When the (0001) face of Ti-Pt-Zn compound Ti3Pt2Zn (P-3m1, trigonal) is calculated with r2SCAN, the work function is 4.41 eV. When CaSi2 (R-3m) is measured, the formation enthalpy is -151.04 kJ/mol. We ran r²SCAN+rVV10 on AlB2-type CaSi2 and found that its energy of formation is -0.35 eV per atom. We ran r2SCAN on Ru6Ga5Ge (Cmmm) and found that its volume is 13.5 Å³ per atom. When Hf2TiO6 (hafnium titanium oxide) (Pbcn, orthorhombic) (temperature: 300, grain: 20) is calculated with r2SCAN, the lattice thermal conductivity in its best direction at 300 K by the Boltzmann equation in r2SCAN is 4.49 W/(m K), the mean lattice thermal conductivity with one isotope of each element at 300 K by the Boltzmann equation in r2SCAN is 3.89 W/(m K), the share of the heat-carrying phonons' scattering that is by four-phonon collisions at 300 K by the Boltzmann equation in r2SCAN is 3.8 %, the free path beyond which half of the heat is carried at 300 K by the Boltzmann equation in r2SCAN is 21.0 nm, the lattice thermal conductivity along a at 300 K by the Boltzmann equation in r2SCAN is 4.42 W/(m K) and the lattice thermal conductivity along b at 300 K by the Boltzmann equation in r2SCAN is 2.63 W/(m K). We ran r2SCAN on Fe6Ge5 (iron germanide) (C2/m, monoclinic) and found that its energy of formation is 0.05 eV per atom. When the (101) face of ScRhSi2 (scandium rhodium silicide) (Pnma, orthorhombic) is calculated with r2SCAN, the surface energy is 1.74 J/m². When BaThCd4 (P6/mmm) is calculated with r2SCAN, the net moment is 0.00 μB per atom. When the (212) face of Na-In-Ga compound NaIn2Ga (P4/mmm, tetragonal) is calculated with r²SCAN+rVV10, the surface energy is 0.47 J/m². When CuAlGeSe4 (tetragonal) is measured, the band gap is 2.25 eV. When CuAlGeSe4 (I-4, tetragonal) is calculated with r²SCANh, the calculated band gap is 2.05 eV. We ran derived from AMSET without the carriers' screening of phonons (r²SCAN's bands fitted to HSE06's, with spin-orbit coupling), and from the phonons' Boltzmann equation (r²SCAN) on chalcopyrite AgAlS2 (temperature: 300) and found that its peak figure of merit with holes at 600 K for the lattice scaled from 300 K is 0.835. We ran r2SCAN on the (510) surface of Ag7Al3 (C2/m) and found that its work function is 4.64 eV. We ran HSE06 on Mo2Te3Se (P3m1, trigonal) and found that its calculated band gap is 1.01 eV. We ran r2SCAN on CaPd4P2 (P42/mnm) and found that its spread of the superconducting gap over the Fermi surface in r2SCAN, with any correction for spin-orbit coupling is 62 %, its London penetration depth without defects in r2SCAN, with any correction for spin-orbit coupling is 63 nm, its coherence length without defects is 255 nm, its product of λ and the phonons' mean square energy in r2SCAN, with any correction for spin-orbit coupling is 203 meV² and its logarithmic mean energy of the phonons that couple in r2SCAN, with any correction for spin-orbit coupling is 14.2 meV. When the (010) face of CsLaZnTe3 (cesium lanthanum zinc telluride) (Cmcm, orthorhombic) is calculated with r²SCAN+rVV10, the surface energy is 0.28 J/m². We ran r2SCAN on the (013) face of BaCa2RhO5 (barium calcium rhodium oxide) (Immm, orthorhombic) and found that its surface energy is 1.21 J/m². We ran r2SCAN on V3Re2Ge (P63/mmc) and found that its spin polarisation of the current, negative for the minority spin is 0.00 %, its lowest plasma frequency of any direction is 2.36 eV, its highest plasma frequency of any direction is 3.02 eV, its resistivity times mean free path is 17.3 10⁻¹⁶ Ω m², its resistivity times mean free path, along the best axis is 15.4 10⁻¹⁶ Ω m² and its resistivity times mean free path, along the worst axis is 22.8 10⁻¹⁶ Ω m². When Ca3Zr2O7 (calcium zirconium oxide) (I4/mmm, tetragonal) is calculated with r2SCAN, the density is 4.06 g/cm³, the energy above competing phases is 177 meV/atom and the cohesive energy is 6.49 eV/atom. We ran r2SCAN on the Pd-Cu compound Pd4Cu (I4/m, tetragonal) and found that its volume is 14.3 Å³ per atom. As measured, Nb5Si3 (P63/mcm) has a density of 7.05 g/cm³ (hexagonal, stabilized by carbon, nitrogen and boron). We ran r2SCAN on Nb5Si3 (niobium silicide) (P63/mcm, hexagonal) and found that its density is 7.02 g/cm³, its energy above competing phases is 107 meV/atom, its cohesive energy is 6.40 eV/atom and its states at Fermi level is 0.51 per eV per atom. We ran r2SCAN on C14 WBe2 (P63/mmc, hexagonal) and found that its net moment is 0.00 μB per atom. When TiSb12O20 (I23, cubic) is calculated with r²SCAN, averaged at 300 K, over all directions, the mean hole mass is 1.68 mₑ. When LiSnAs (lithium tin arsenide) (R-3m, rhombohedral) is calculated with r²SCAN+rVV10, the spin polarisation of the current, negative for the minority spin is 0.00 %, the root-mean-square Fermi velocity is 2.53 10⁵ m/s, the lowest plasma frequency of any direction is 0.43 eV, the resistivity times mean free path is 547.0 10⁻¹⁶ Ω m², the resistivity times mean free path, along the best axis is 508.2 10⁻¹⁶ Ω m² and the resistivity times mean free path, along the worst axis is 645.6 10⁻¹⁶ Ω m². We ran Ziman's formula (on r²SCAN's electron-phonon coupling, with PBEsol's spin-orbit correction) on Pt3Cd2In2 (R-3m) (spin-orbit: if heavy) and found that its rise of the phonon-limited resistivity with temperature at 300 K in r2SCAN, with any correction for spin-orbit coupling is 0.342 % per K. We ran HSE06 on VMo2O6 (vanadium molybdenum oxide) (P42/mnm, tetragonal) and found that its energy of formation is -2.12 eV per atom.